First-principles data

- tetragonal Ga5AgCo4 [P4/mmm]: r2SCAN meta-GGA shear elastic modulus 58.7 GPa, Young's modulus of elasticity 156 GPa, Poisson's ratio ν 0.32, ρ_calc 9.08 g/cm³, modulus of hydrostatic compression 147 GPa, AU 0.31
- Co6Ni5Rh [Cmmm]: r2SCAN meta-GGA mean Bader basin volume V_Bader of Co 10.5 Å^3, mean Bader basin volume V_Bader of Ni 10.9 Å^3, mean Bader basin volume V_Bader of Rh 14.5 Å^3
- Na5LaW4O16 [I41/a]: r²SCAN shifted to the HSE06 gap direct absorption onset at α = 1 μm⁻¹ 6.46 eV, computed excess of the optical onset over the energy gap 0.09 eV, direct absorption onset at α = 10 μm⁻¹ 6.53 eV, coefficient of direct absorption for 589 nm light 0.00 per μm, ideal PCE at 0.5 μm absorber thickness (direct transitions only) 0.0 %
- cubic NiPtC6N6 [Fm-3m]: r2SCAN meta-GGA Ni 3d electron count per atom (filled states) 8.2, band center ε_3d − E_VBM of occupied Ni states -1.09 eV, Pt 5d electron count per atom (filled states) 8.2, band center ε_5d − E_VBM of occupied Pt states -5.49 eV, C 2p electron count per atom (filled states) 2.5, band center ε_2p − E_VBM of occupied C states -3.57 eV